| compound | space group | functional | result |
|---|---|---|---|
| Ti2CAs | #160 | r²SCAN | ab-plane electron-phonon resistivity at room temperature 37.66 μΩ·cm; phonon-limited resistivity along the c axis at room temperature 30.09 μΩ·cm; electron-phonon coupling constant λ 0.692; electron mean free path at room temperature 3.106 nm |
| Ti2ZnAl | I4/mmm | MACE-MPA-0 (machine-learned potential) | frequency of the lowest Γ-point optical mode (negative values denote imaginary frequencies) 163.1 1/cm |